{"formula": "wet-etch step in which F⁻, with NH4⁺ present, breaks the Si-Si bond of SiH2-Si on an edge of a ten-atom silicon cluster terminated by H (cluster model of the (100) Si face), in aqueous solution", "case": "3 further explicit waters, etchant at 1 mol/L, its parts already together, associative path", "xc": "ωB97M-V/SMD//B3LYP-D4", "remark": "this method missed its lab check", "Gibbs energy of activation at 25 °C taken as the largest increase from the reactants or any preceding minimum [kJ mol⁻¹]": 96.6, "log10 of the pseudo-first-order Eyring rate constant per bond in s⁻¹ at 25 °C and 1 mol/L preassociated etchant": -4.1}